Computed values

[PET-MAD-S 1.6 (machine-learned potential)] Hf4IrAu (space group P4/mmm, #123): cell volume per atom = 19.6 Å³/atom
[WC] Rb2KI3 (space group P-3m1): cell volume per atom = 47.1 Å³/atom
[GGA-PBEsol] NaAgF2 (space group P2_1/m, #11): cell volume per atom = 13.3 Å³/atom
[GGA-PBEsol] SrCuSn3 (space group I4mm, #107): cell volume per atom = 25.2 Å³/atom